DFT results

1. Ir(111): cyclo[C(CH2)CHCHCHCH]* → cyclo[C(CH)CHCHCHCH]* + H*: r²SCAN+rVV10//rev-vdW-DF2 (remark: the same calculation in rev-vdW-DF2 missed its lab check) activation barrier from the adsorbed reactant 1.11 eV, energy of the transition state relative to the gas-phase reactant -3.19 eV
2. clean TiN(100), bis(ethylcyclopentadienyl)ruthenium adsorbed on a full inhibitor layer of CF3COOH (bound by CF3COOH → C2O2F3* + ½ H2; 5.6 per nm²), slab cell with a surface area of 1.78 nm²: optB88-vdW//r²SCAN+rVV10 (remark: not checked against measurements) molecular adsorption energy (negative if bound) -1.03 eV
3. reaction of the OH⁻ anion with InCl2(H2O)–NH2 (model compound for InN) that cleaves the In–N linkage in water, 3 additional explicit water molecules, 1 M etchant, hydrolysis: LC-ωPBE-D3(BJ)/SMD//B3LYP-D4 (remark: this method missed its lab check; the metal has fewer neighbors than in many solids, so may react far more easily than its film; the metal may hold too few waters; ωB97M-V's barriers on metals are below measured ones) Gibbs energy barrier at 25 °C (largest rise from the reactants or any minimum reached first) 42.3 kJ/mol, log10 of the Eyring rate per bond in s⁻¹ (25 °C, 1 mol/L of etchant) 5.4
4. initially clean Ge(100)-p(2×2) with buckled dimers after adsorption of 4.7 F atoms per nm², removal of one surface atom as GeF4(g), A = 1.28 nm² per surface cell: r²SCAN+rVV10 (remark: not checked against measurements; an upper bound) removal energy (at the easiest site found, with any ligands taken from the surface) 3.86 eV
5. diamond cubic Si (Fd-3m), N on Si's site, net spin 0 μB at charge +1 and 1 μB at charge 0: r²SCAN (remark: this method missed its lab check) transition level above valence band (+1/0) 0.17 eV, transition level below conduction band (+1/0) 0.60 eV; vs expt.: Si (Fd-3m): defect level below the conduction band 0.045 eV (for N, donor, electrical), defect level below the conduction band 45 meV, or 0.045 eV (for N, donor, 1s(A1) ground state)
6. reaction AlH2(Me-amd)* → AlH(Me-amd)* + H* on IrAl(110), Me-amd: N,N'-dimethylacetamidinate: non-spin-polarized r²SCAN+rVV10//rev-vdW-DF2 in VASP (remark: the same calculation in rev-vdW-DF2 missed its lab check; these minima needn't be the lowest) forward barrier from the local minimum just before the transition state 0.173 eV, reverse barrier from the local minimum just after the transition state 0.018 eV
7. Zn substituting for Al at the 180° domain wall on (11-20) in wurtzite AlN, armchair domain wall, defect charge -1, wall area per defect 107 Å², moving as a flat plane: PBEsol on r²SCAN+rVV10 geometries (remark: not checked against measurements; uncorrected for its images' field, which can attract the wall) barrier for the wall to step through the defect (easier direction) 1.800 eV, barrier for the wall to step through the defect (harder direction) 1.800 eV, highest overall climb for the wall to pass the defect (easier direction) 1.934 eV, highest overall climb for the wall to pass the defect (harder direction) 1.934 eV
8. RuO[CH3C(NCH3)2] adsorbate on the (0001) facet of Ru, Me-amd: N,N'-dimethylacetamidinate: r²SCAN+rVV10//rev-vdW-DF2 (remark: the same calculation in rev-vdW-DF2 missed its lab check) formation energy (against Ru(s), CH4(g), NH3(g), H2O(g) and H2(g)) 3.98 eV